r2SCAN gives dissolved Ru in ScAl (#221) (chemical potentials bounded by the elemental phases or spontaneous vacancy formation, competing compounds not considered) (remark: this method missed its lab check; this route is in doubt) a Sc-rich equilibrium activation enthalpy of diffusion via V_Al, with its most stable site as the zero of energy of 3.24 eV and an equilibrium activation energy Q for diffusion via Al vacancies in the Al-rich limit, measured from its lowest-energy site of 4.22 eV.
r2SCAN gives dissolved Pd in NbAl3 (#139) (chemical potentials bounded by the elemental phases or spontaneous vacancy formation, competing compounds not considered) (remark: this method missed its lab check) a Nb-rich equilibrium activation enthalpy of diffusion via V_Al, with its most stable site as the zero of energy of 3.96 eV and an equilibrium activation energy Q for diffusion via Al vacancies in the Al-rich limit, measured from its lowest-energy site of 5.72 eV.
PBEsol on r2SCAN geometries gives dissolved Si in PtAl2 (#225) (chemical potentials bounded by the elemental phases or spontaneous vacancy formation, competing compounds not considered) (remark: the same calculation in r2SCAN missed its lab check) a Pt-rich equilibrium activation enthalpy of diffusion via V_Al, with its most stable site as the zero of energy of 2.52 eV and an equilibrium activation energy Q for diffusion via Al vacancies in the Al-rich limit, measured from its lowest-energy site of 4.81 eV.